Simulation summary

At the DD-PBE0 on HSE06 geometries level, a Mo_{Ga} center in β-gallia in C2/m, No. 12 (charge 0, spin 3/2, on the Ga site with 6 O at a mean 2.00 Å, about Cs symmetry, nucleus: Ga with 4 O at 1.83 to 1.87 Å, 3.43 Å from the atom with the most spin, mean of 2 alike) shows a quadrupole coupling eQVzz/h of ⁶⁹Ga of 15.1 MHz and a net spin on the atom (in its Voronoi cell) of 0.003 electrons.

At the DFT-HSE06 level, the V_{Ga}-Sn_{Ga} associate in wurtzite gallium mononitride (charge +1, spin 3/2, about Cs symmetry, nucleus: Ga with 4 N at 1.93 to 1.95 Å, 1.93 Å from the atom with the most spin, mean of 2 alike, the lower in isotropic coupling's size of 2 such) (remark: the ground state is unsure) shows a quadrupole coupling eQVzz/h of ⁶⁹Ga of 11.1 MHz, a field-gradient asymmetry η of 0.18, a net spin on the atom (in its Voronoi cell) of -0.005 electrons, a net s spin on the atom (in its PAW sphere) of -0.006 electrons, a net p spin on the atom (in its PAW sphere) of -0.011 electrons and a net d spin on the atom (in its PAW sphere) of 0.009 electrons.